First-principles data

Compound	Symmetry	Functional	avg. NN distance at the Sc site (7 neighbors) [Å]
LaSc5Al2O12	Cm	DFT-r2SCAN	2.239
scandium niobate	No. 4	DFT-PBE	2.180